First-principles data

cubic ordered MnRuRhSi₀.₇₅Ge₀.₂₅ in P-43m | DFT (PBEsol) | electronic density of states near the Fermi level (within about 0.4 eV): 0.523 states/eV per atom | spin polarization near the Fermi level: 87.48 % | maximum site-projected spin moment: 3.297 μB | energy relative to the composition-weighted average of MnRuRhGe and MnRuRhSi in their F-43m forms: 0.354 meV/atom
Mn3In2Al in P2/m | BEEF-vdW | theoretical E_gap: 0.00 eV
hexagonal AcAt₃ (0001) surface in P6₃/m, 4.9 Å thick | sX-LDA | ionisation energy: 7.27 eV
monoclinic MnZnY₂O₆ in C2/m, Sb substituting for Mn, 1 in every 4 substituted | r2SCAN-L | net spin magnetization integrated over the cell: 10 μB | maximum site-projected spin moment: 3.551 μB
6H-Ta₂SrBa₃O₉, N substituting for O (5-fold site), 1 in every 18 substituted | GW (G₀W₀@r2SCAN) | theoretical widest gap in the density of states around EF: 2.413 eV | theoretical energy gap between occupied and unoccupied states: 2.230 eV
rhombohedral BiCa₂SbO₆ in R-3, S substituting for O, with 16.7% sulfur | HISS | theoretical widest gap in the density of states around EF: 3.843 eV | theoretical energy gap between occupied and unoccupied states: 3.843 eV
Rh7Al in Fm-3m, neutral Rh vacancy (next to 2 Al and 10 Rh), 32-atom cell, Al-rich | r2SCAN meta-GGA | energy of formation: 1.67 eV
orthorhombic ordered PbS₀.₂₅Se₀.₇₅ in Pmm2, neutral Pb vacancy (site 1 of 3), 32-atom cell, chemical potentials of the pure elements | rVV10 | energy of formation: 2.67 eV
monoclinic ordered GeSe₀.₂₅Te₀.₇₅ in Cm, neutral Te vacancy (site 2 of 2), 24-atom cell, chemical potentials of the pure elements | HSE06 hybrid DFT (remark: doubtful: it includes the strain energy of another functional's geometry) | energy of formation: 1.88 eV
orthorhombic SnGaAuZr in Pmmm, Zn substituting for Ga, 1 in every 8 substituted | MACE-MPA-0 (machine-learned potential) | energy of substitution: 0.19 eV
Ba7Ca in Fm-3m, neutral Ba vacancy (next to 10 Ba and 2 Ca), 32-atom cell | HSE06 hybrid DFT | electronic density of states near the Fermi level (within about 0.4 eV): 1.412 states/eV per atom
monoclinic ordered Cd₀.₆Zn₀.₄S₀.₆Te₀.₄ (010) surface in Cm, 8.3 Å thick | r2SCAN meta-GGA | electron affinity: 3.74 eV